Simulation summary

| compound | system | method | remark | result |
|---|---|---|---|---|
| free pair of neutral rhodium and silver atoms | zero of energy at infinitely separated atoms, lowest electronic state obtained | scalar-relativistic r2SCAN | not checked against measurements | E_int at R = 0.35 Å 8365.2 eV; E_int at R = 0.4 Å 5731.4 eV; E_int at R = 0.45 Å 4096.2 eV; E_int at R = 0.5 Å 3027.1 eV; E_int at R = 0.6 Å 1728.0 eV; E_int at R = 0.7 Å 993.0 eV |
| free pair of neutral aluminum and tin atoms | zero of energy at infinitely separated atoms, lowest electronic state obtained | scalar-relativistic MP2 | not checked against measurements | E_int at R = 0.6 Å 714.1 eV; E_int at R = 0.7 Å 444.2 eV; E_int at R = 0.8 Å 277.4 eV; E_int at R = 0.9 Å 171.2 eV; E_int at R = 1 Å 107.7 eV; E_int at R = 1.1 Å 69.49 eV |
| free pair of neutral magnesium and argon atoms | zero of energy at infinitely separated atoms, lowest electronic state obtained | scalar-relativistic PBE0 | not checked against measurements | E_int at R = 2.6 Å 0.505 eV; E_int at R = 2.8 Å 0.316 eV; E_int at R = 3 Å 0.193 eV; E_int at R = 3.25 Å 0.098 eV; E_int at R = 3.5 Å 0.045 eV; E_int at R = 3.75 Å 0.017 eV |
| isolated neutral Kr–Kr diatomic system | zero of energy at infinitely separated atoms, lowest electronic state obtained | scalar-relativistic ωB97M-V | the same calculation in r2SCAN missed its lab check on noble gases' repulsion below 80 eV | E_int at R = 1.3 Å 64.94 eV; E_int at R = 1.4 Å 47.80 eV; E_int at R = 1.5 Å 36.34 eV; E_int at R = 1.6 Å 27.65 eV; E_int at R = 1.8 Å 15.52 eV; E_int at R = 2 Å 8.606 eV |
| free pair of neutral rhenium and bismuth atoms | zero of energy at infinitely separated atoms, lowest electronic state obtained | scalar-relativistic Hartree-Fock | not checked against measurements | E_int at R = 1 Å 374.5 eV; E_int at R = 1.1 Å 244.0 eV |
| isolated neutral Re–Re diatomic system | zero of energy at infinitely separated atoms, lowest electronic state obtained | scalar-relativistic Hartree-Fock | not checked against measurements; lacks spin-orbit coupling, which matters here | E_int at R = 1.8 Å 7.867 eV; E_int at R = 2 Å 4.241 eV |
| free pair of neutral ruthenium and indium atoms | zero of energy at infinitely separated atoms, lowest electronic state obtained | scalar-relativistic MP2 | not checked against measurements; less sure, as one determinant describes the pair poorly | E_int at R = 1.4 Å 41.73 eV; E_int at R = 1.5 Å 26.66 eV; E_int at R = 1.6 Å 16.91 eV |
| free pair of neutral gallium and iodine atoms | zero of energy at infinitely separated atoms, lowest electronic state obtained | scalar-relativistic Hartree-Fock | not checked against measurements | E_int at R = 0.7 Å 792.6 eV; E_int at R = 0.8 Å 483.9 eV; E_int at R = 0.9 Å 295.9 eV; E_int at R = 1 Å 184.1 eV; E_int at R = 1.1 Å 117.7 eV; E_int at R = 1.2 Å 77.22 eV |
| an isolated pair of neutral Br and Rh atoms | lowest electronic state found, relative to the separate atoms | scalar-relativistic MP2 | not checked against measurements | E_int at R = 1 Å 177.2 eV; E_int at R = 1.1 Å 109.0 eV; E_int at R = 1.2 Å 66.61 eV; E_int at R = 1.3 Å 40.39 eV; E_int at R = 1.4 Å 23.95 eV; E_int at R = 1.5 Å 13.54 eV |
| free pair of neutral sulfur and palladium atoms | zero of energy at infinitely separated atoms, lowest electronic state obtained | scalar-relativistic Hartree-Fock | not checked against measurements | E_int at R = 2 Å -0.517 eV |
| free pair of neutral strontium and rhodium atoms | zero of energy at infinitely separated atoms, lowest electronic state obtained | scalar-relativistic r2SCAN | not checked against measurements | E_int at R = 0.7 Å 840.3 eV; E_int at R = 0.8 Å 512.5 eV; E_int at R = 0.9 Å 309.0 eV; E_int at R = 1 Å 186.3 eV; E_int at R = 1.1 Å 113.3 eV; E_int at R = 1.2 Å 69.20 eV |
| an isolated pair of neutral P and W atoms | lowest electronic state found, relative to the separate atoms | scalar-relativistic ωB97M-V | not checked against measurements; lacks spin-orbit coupling, which matters here | E_int at R = 1.5 Å 9.674 eV; E_int at R = 1.6 Å 4.002 eV; E_int at R = 1.8 Å -1.803 eV; E_int at R = 2 Å -3.640 eV |
| an isolated pair of neutral Sc and Zr atoms | lowest electronic state found, relative to the separate atoms | scalar-relativistic ωB97M-V | not checked against measurements | E_int at R = 0.6 Å 849.5 eV; E_int at R = 0.7 Å 515.3 eV; E_int at R = 0.8 Å 315.9 eV; E_int at R = 0.9 Å 194.6 eV; E_int at R = 1 Å 124.2 eV; E_int at R = 1.1 Å 79.73 eV |
| an isolated pair of neutral Sc and Pd atoms | lowest electronic state found, relative to the separate atoms | scalar-relativistic PBE0 | not checked against measurements | E_int at R = 0.6 Å 952.7 eV; E_int at R = 0.7 Å 538.9 eV; E_int at R = 0.8 Å 309.1 eV; E_int at R = 0.9 Å 183.4 eV; E_int at R = 1 Å 111.8 eV; E_int at R = 1.1 Å 68.76 eV |
| free pair of neutral potassium and bromine atoms | zero of energy at infinitely separated atoms, lowest electronic state obtained | scalar-relativistic r2SCAN | not checked against measurements | E_int at R = 1.8 Å 5.170 eV; E_int at R = 2 Å 0.397 eV; E_int at R = 2.2 Å -2.143 eV; E_int at R = 2.4 Å -3.395 eV |
| free pair of neutral rhenium and lead atoms | zero of energy at infinitely separated atoms, lowest electronic state obtained | scalar-relativistic LDA | not checked against measurements; lacks spin-orbit coupling, which matters here | E_int at R = 1.2 Å 144.9 eV; E_int at R = 1.3 Å 94.52 eV; E_int at R = 1.4 Å 61.83 eV; E_int at R = 1.5 Å 40.02 eV; E_int at R = 1.6 Å 25.60 eV; E_int at R = 1.8 Å 8.708 eV |